formula, space group, method, remark, E_f [eV atom⁻¹], experiment
Co₃PtAl₂, Cm, optB88-vdW, doubtful: it includes the strain energy of another functional's geometry, -0.35, -
HfTe₂I₂, P1̄, LDA, doubtful: it includes the strain energy of another functional's geometry, -0.87, -
Zr₄InCdC₂, P6̄m2, PET-MAD-S 1.6 (machine-learned potential), -, -0.76, -
BaZrNi₂Sb₂, R3m, PBEsol, -, -0.69, -
Ti₃SiB, Cmcm, PBEsol, -, -0.63, -
Nb2FeIr2CoAl2, P-4m2, r2SCAN, doubtful: it includes the strain energy of another functional's geometry, -0.62, -
RbCaCl3, P4/mbm, r2SCAN, -, -2.56, -
C₈H₇SbSe₂, P2₁, LDA, doubtful: it includes the strain energy of another functional's geometry, 0.33, -
K2BaCd2Se4, C2/m, PET-OMat-S (machine-learned potential), -, -1.14, -
SrPb4O5, C2/m, r2SCAN, doubtful: it includes the strain energy of another functional's geometry, -1.40, -
dimolybdenum carbide, Pnma, GAM, -, 0.16, Mo2C (phase not stated): formation enthalpy = -0.158 eV/atom (298 K)
GaBSb₂, P4̄m2, PBEsol, -, 0.27, -
HgSnSeTe, P3m1, r2SCAN+rVV10, -, -0.15, -
ScHfZr₂N₄, P2/m, PBEsol, -, -1.99, -
MgAuCl₃, R3̄, r2SCAN, doubtful: it relaxed to a cell whose proportions differ from the given one's by over 8%, -1.30, -
MnBiAsO₅, P1̄, SCAN+rVV10, doubtful: it includes the strain energy of another functional's geometry, -1.60, -